DFT results

When ScMn2Ga4 [I4/mmm] is calculated with MACE-MPA-0 (machine-learned potential), the lowest q = 0 optical phonon frequency ν_opt (minus sign if imaginary) is 88.04 1/cm.
We ran r2SCAN+D3(BJ) on monoclinic C14H10N2 [P2_1/c] and found that its lowest q = 0 optical phonon frequency ν_opt (minus sign if imaginary) is 53.41 1/cm.